Task: estimate the DFT-HSE06 result for tetragonal NaLiSO4 in I-4, no. 82.
Answer: calculated smallest direct gap 7.87 eV and D_calc 2.41 g cm⁻³
Measurements on NaLiSO4 (hexagonal, P31c) find a density of 2.54 g/cm³.